DD-PBE0 gives an interstitial O2 molecule in amorphous In-Zn oxide (In:Zn = 2:1) (at a site beside a void where it rests at charge 0 as a triplet O2 molecule, with O bonded to Zn at 2.33 Å, and O bonded to Zn at 2.35 Å) (remark: a learned potential made the glass; not checked against measurements, and a related check on crystals missed; one site in one model; includes a lasting rearrangement of the glass) a transition level below conduction band (0/-2) of 1.00 eV, a transition level below conduction band (0/-1) of 1.15 eV and a transition level below conduction band (-1/-2) of 0.86 eV. PBEsol ΔSCF on HSE06 geometries predicts that the mean line of the regular Ga atoms inside the In0.5Ga0.5P in a stack of In0.5Ga0.5P/GaAs(001) with the In0.5Ga0.5P coherently strained to the substrate (remark: one small model of the interface; the alloy is an ordered stand-in; includes this model's interface dipole) has a difference of the Ga 2p binding energy from that of gaseous GaCl3 (the solid's counted from the valence band maximum of GaAs, and the gas's from the vacuum level) of -9.00 eV. rev-vdW-DF2 predicts that IrH adsorbed on IrAl(110) exposing both Al and Ir atoms has a net Bader charge on the adsorbate of -1.09 e, a work function change on adsorption (one adsorbate per 1.02 nm²) of 0.12 eV and a highest harmonic wavenumber of the adsorbate of 2047 cm-1. RPBE//rev-vdW-DF2 gives CH3C(C)C(CH3)CHO adsorbed on the Ru(10-15) surface (remark: the same calculation in rev-vdW-DF2 missed its lab check) a formation energy (against CH4(g), H2O(g) and H2(g)) of 6.45 eV. HSE06 (relaxed in HSE06) gives interstitial O in amorphous In-Ga-Zn oxide (In:Ga:Zn = 2:1:1) (at a site where it rests at charge 0 as a peroxide ion, with O bonded to Zn at 2.09 Å, Zn at 2.13 Å, In at 2.36 Å, and O bonded to Ga at 1.95 Å, Zn at 2.08 Å, In at 2.36 Å, Fermi level at the conduction band minimum, against ½O2) (remark: a learned potential made the glass; not checked against measurements, and a related check on crystals missed; one site in one model) a formation energy (charge 0) of 0.94 eV. r2SCAN-D4/SMD//B3LYP-D4 predicts that the aqueous reaction CH3COOH + Ge(OH)3(OSiH3) → Ge(OH)3(OC(O)(CH3)) + SiH3(OH) (undissociated molecules at 1 mol/L in pure water, no explicit solvent) (remark: checked against only a few measurements) has a Gibbs energy of reaction at 25 °C of 11.3 kJ/mol. r2SCAN ΔSCF on r2SCAN+rVV10 geometries predicts that a surface Al atom (bonded to 6 Ru and 3 Al, and to Si of the adsorbate; 0.1 Å below the adsorbate-free surface's top heavy atom; one of 2 alike) beside intact adsorbed SiH3 on clean (110)-oriented RuAl surface (at a coverage of 1.00/nm²) (remark: its lab check passed, but had no case like this; partly dissociated, with a bond stretched by over 18%; at best metastable, as a reacted form is lower) has a core-level Al 2p3/2 binding-energy shift (relative to the substrate's own line) of 0.02 eV, an initial-state part of the Al 2p3/2 shift (relative to the substrate's own line) of 0.20 eV and a final-state (screening) part of the Al 2p3/2 shift (relative to the substrate's own line) of -0.18 eV. HSE06 hybrid DFT gives the boron interstitial (B_i) in bromellite (BeO) (each chemical potential set to the energy per atom of the pure element) (remark: a lower state may be missing; not checked against measurements) a formation energy with Fermi level in mid gap of 8.25 eV, a most stable charge with Fermi level in mid gap of 1 e, a formation energy with Fermi level at valence band top (charge +1) of 3.46 eV, a formation energy with Fermi level at valence band top (charge 0) of 8.84 eV, a formation energy with Fermi level at valence band top (charge -1) of 15.48 eV and a formation energy with Fermi level at valence band top (charge -3) of 30.25 eV. ωB97M-V/SMD//B3LYP-D4 predicts that Ge–Ge oxidation in GeH(GeH3)F–GeH3 (Ge cluster model) by HO2⁻(aq) (stepwise oxidative pathway, 1 M etchant, 3 added explicit waters) (remark: this method missed its lab check) has a Gibbs energy of the reactant complex relative to the separated reactants (25 °C) of 21.0 kJ/mol, a Gibbs energy of the intermediate relative to the separated reactants (adduct, 25 °C) of -13.2 kJ/mol, a Gibbs energy of the second transition state relative to the separated reactants (Ge-O forms, Ge-Ge breaks and O-O breaks, 25 °C) of 76.1 kJ/mol and a Gibbs energy of the product complex relative to the separated reactants (25 °C) of -379.7 kJ/mol. rev-vdW-DF2 predicts that BH2* → BH* + H* on Ir(111) (remark: not checked against measurements) has a reaction energy (each species adsorbed separately) of -0.43 eV. scalar-relativistic r2SCAN predicts that the zinc–selenium neutral-atom pair in isolation (lowest-energy state found, ratio of the interatomic potential to the unscreened nuclear repulsion) (remark: not checked against measurements) has a screening function (0.25 Å apart) of 0.177, a screening function (0.3 Å apart) of 0.140, a screening function (0.35 Å apart) of 0.107, a screening function (0.4 Å apart) of 0.0843, a screening function (0.45 Å apart) of 0.0680 and a screening function (0.5 Å apart) of 0.0551. r2SCAN+rVV10 gives a free-standing (111) film of 5 cation layers cut from polar orthorhombic (Pca21) Hf0.5Zr0.5O2 (polar axis c, Hf and Zr in alternate planes, with 2 H2O taken up on each face and 1 × (H⁺ taken off on the positive face and H⁺ added on the negative face) per 45 Å² cell) (remark: the same calculation in HSE06 missed its lab check; sensitive to the arrangement of H; the k-mesh can miss a band edge) an ionisation energy (from the bulk band edge, polarization's positive face) of 6.20 eV and an ionisation energy (from the bulk band edge, polarization's negative face) of 6.26 eV. r2SCAN-D4//ωB97X-D3(BJ) predicts that the gas-phase ion-pair formation e⁻ + PO2(OH) → PO(OH)⁺ + O⁻ + e⁻ (remark: not checked against measurements) has a thermochemical threshold energy at 0 K of 14.28 eV. PBE0-D3(BJ) gives gaseous RhI (remark: spin-orbit coupling is treated only roughly) a Rh-I distance (centre to ligand) of 2.549 Å, an intrinsic atomic orbital charge on the central Rh of 0.44 e and a Bader charge on the central Rh of 0.39 e. HSE06-D3(BJ)//r2SCAN+rVV10 with a CCSD(T) cluster correction predicts that the etch step (*Si)SiBr3 + Br(g) → *Si• + SiBr4(g) (Br• breaking the last Si-Si back bond) on mono-H-terminated Si(111), one H per top-layer Si (1.15 nm² surface cell) (remark: not checked against measurements; its electronic state is in doubt) has a desorption energy of the gaseous product of 0.52 eV. ωB97M-V/C-PCM//B3LYP-D4 predicts that HF + Si(OH)3(NHSiF3) → SiF4 + Si(OH)3(NH2) (in water) (undissociated solutes at 1 mol L⁻¹ in pure water, no explicit solvent molecules) (remark: checked against only a few measurements) has a Gibbs energy of reaction at 25 °C of -44.3 kJ/mol. PBEsol ΔSCF on r2SCAN+rVV10 geometries gives an F atom (bonded to 3 Mo of the surface) of reacted SiF4 (split into F3Si (on O) and F (on Mo)) on Mo(110) slab with a p(2×1) array of O adatoms in threefold-coordinated hollows (½ monolayer) (at a coverage of 0.89/nm²) (remark: its lab check passed, but had no case like this; other products may be lower) a core-level F 1s binding energy (from the Fermi level, calibrated to one measured line) of 684.43 eV. a collision-limit estimate on ωB97M(2)//PBE0-D3(BJ) predicts that the gas-phase reaction PH2(NiPr2) → PH2 + NiPr2 (remark: not checked against measurements) has a log10 of an upper bound on the high-pressure rate constant in s⁻¹ (200 °C) of -11.0, a log10 of an upper bound on the high-pressure rate constant in s⁻¹ (300 °C) of -5.8 and a log10 of an upper bound on the high-pressure rate constant in s⁻¹ (400 °C) of -2.1. HSE06-D3(BJ)//r2SCAN+rVV10 with a ωB97M-V cluster correction predicts that the reaction Sn (second layer) + Si (top layer) → Sn (top layer) + Si (second layer) (direct exchange between the top two layers; the two bonded atoms swap places directly, with no adatom or vacancy to help) on hydrogen-terminated Si(001)-2×1 surface (2.36 nm² surface cell) (remark: not checked against measurements) has an activation barrier of 3.40 eV, a reverse barrier of 3.31 eV and an overall barrier (largest rise from any state to a later one) of 3.45 eV. LAK with a full core hole on r2SCAN geometries gives an O atom (neighbours In at 2.07 Å (which has 6 O), In at 2.10 Å (6 O), In at 2.17 Å (6 O)) in In2O3 in the amorphous phase (quenched structure 4, no defects, broadening of 1 eV, energy axis shifted so the ZnO peak matches experiment) (remark: not checked against measurements; a learned potential made the glass) a peak cross-section of the O K-edge absorption (1st of 3 peaks) of 0.82 Mb, a peak cross-section of the O K-edge absorption (2nd of 3 peaks) of 0.89 Mb and a peak cross-section of the O K-edge absorption (3rd of 3 peaks) of 0.30 Mb. r2SCAN meta-GGA predicts that an O atom (bonded to 1 In and 2 Zn; 3.48 Å from the defect) at an O vacancy (charge 0; the missing O was bonded to 1 In, 1 Ga and 1 Zn; nearest metals Ga at 1.4 Å, In at 1.8 Å, Zn at 2.5 Å, In at 3.5 Å and In at 3.5 Å) in amorphous multicomponent oxide with In, Ga and Zn cations in a mole ratio of 1:1:4 (remark: such values missed their lab check; a learned potential made the glass) has a quadrupole coupling C_Q of ¹⁷O of 3.98 MHz and a field-gradient asymmetry η of 0.75. ωB97M-V//ωB97X-D3(BJ) gives the gas-phase dissociative ionization e⁻ + PEt → P + C2H5⁺ + 2 e⁻ (remark: not checked against measurements) a thermochemical threshold energy at 0 K of 10.64 eV. optB88-vdW//rev-vdW-DF2 gives CH3C(C)C adsorbed on the Ni(111) surface (remark: the same calculation in rev-vdW-DF2 missed its lab check) a formation energy (against CH4(g) and H2(g)) of 4.64 eV. ωB97M-V/C-PCM//B3LYP-D4 gives the oxidative attack of aqueous HO2⁻ on the Ge–Si bond of the Ge(SiH3)(OH)2–SiH3 cluster model of SiGe (stepwise oxidative pathway, 1 M etchant, 4 added explicit waters) (remark: this method missed its lab check; the change with temperature is unreliable; ωB97M-V's barriers for Ge and SiGe are far above those from measured etch rates) a log10 of the Eyring rate per bond in s⁻¹ (80 °C, 1 mol/L of etchant) of 10.0. DD-r2SCAN predicts that Ru on C's site in C in Fd-3m (net spin 0 μB at charge 0 and 1 μB at charge -1) (remark: such barriers missed their lab check, and real ones can be far lower) has a Marcus capture barrier (electron capture at charge 0) of 0.03 eV. DFT (PBEsol) gives the Zr adatom on CuAl2-structured Zr2Si(211) with mixed Si–Zr termination (unreconstructed surface, lowest-energy termination) (remark: not checked against measurements; uses lower magnetic states in which it wasn't relaxed; this ideal face wouldn't be stable in equilibrium) an effective formation energy (against the bulk, stoichiometric crystal at 300 °C) of 0.99 eV. r2SCAN meta-GGA predicts that the 14 O atoms (those within 4 Å of the defect) at an O vacancy (charge 0; the missing O was bonded to 2 In and 1 Ga; nearest metals In at 1.5 Å, In at 1.8 Å, Ga at 1.9 Å, Ga at 3.5 Å and In at 3.6 Å) in In-Ga-O in the amorphous phase (In:Ga at. ratio 2:1) (remark: not checked against measurements; a learned potential made the glass) has a mean initial-state O 1s binding-energy shift (relative to the same atoms without the defect) of 0.02 eV. HSE06 on r2SCAN+rVV10 geometries predicts that a 5-layer stack of WSe2 in AbA BaB CbC BaB AbA stacking (atomic planes listed from the bottom, A/B/C for anions and a/b/c for cations) (remark: not checked against measurements) has a computed band gap of 1.6 eV. r2SCAN meta-GGA gives an O atom (neighbours Ga at 1.81 Å (which has 4 O), Ga at 1.81 Å (4 O); 2.89 Å from the defect) at an O vacancy (charge 0; the missing O was bonded to 3 Ga; nearest metals Ga at 1.4 Å, Ga at 1.5 Å, Ga at 2.3 Å, Ga at 3.2 Å and Ga at 3.6 Å) in amorphous Ga2O3 (remark: not checked against measurements; a learned potential made the glass; with the core hole its sign may differ) an initial-state O 1s binding-energy shift (relative to its element's mean in the defect-free film) of -0.69 eV and an initial-state O 1s binding-energy shift (relative to the same atom without the defect) of -0.65 eV. ωB97M-V//r2SCAN+rVV10 gives the reaction [C2F3O2]* + HfCp(NMe2)3 → NMe2* + [C2F3O2]Hf(C5H5)(NMe2)2 (HfCp(NMe2)3 = (cyclopentadienyl)tris(dimethylamido)hafnium) at a full inhibitor layer of CF3COOH (bound by CF3COOH + NH2* → C2O2F3* + NH3; 3.4 per nm²), less one molecule per cell, on amorphous Si3N4 with 4.3 NH2 and 4.3 NH per nm² (1.16 nm² cell) (remark: not checked against measurements; a higher saddle may lie on the way; an unconfirmed saddle; its edge-sharing tetrahedra may be unusually reactive; one patch of a glass that a learned potential made; the slab has a lower form) a transition-state energy (relative to the separated reactants) of 2.08 eV and an activation barrier (from the adsorbed state) of 3.19 eV. B2GP-PLYP-D3(BJ)//ωB97X-D3(BJ) gives the gas-phase dissociation 1,3-C4F6 → CF2CFCCF2 + F (parent molecule: hexafluoro-1,3-butadiene) (remark: not checked against measurements) a bond dissociation energy at 0 K of 4.58 eV. r2SCAN meta-GGA gives an O atom (bonded to 2 Ga and 2 Zn; 2.91 Å from the defect) at interstitial H (charge -1; as a hydroxyl; nearest metals Ga at 2.4 Å, Zn at 2.4 Å, Ga at 2.7 Å, Ga at 2.9 Å and Ga at 2.9 Å) in Ga-Zn-O in the amorphous phase (Ga:Zn at. ratio 2:1) (remark: such values missed their lab check; a learned potential made the glass; metals trap two of the electrons, and in HSE06 such forms are almost never as stable as charge +1; includes a lasting rearrangement of the glass) a quadrupole coupling C_Q of ¹⁷O of -3.56 MHz and a field-gradient asymmetry η of 0.71.